(100) Mg₄Ga₆Se₁₃ surface (I4̄3m) / r²SCAN+rVV10 / surface energy σ: 0.4 J/m2
(112̄) AgCu₂VO₄ surface (C2/c) / DFT (r2SCAN) (remark: perhaps lowered by a distortion) / surface energy σ: 0.4 J/m2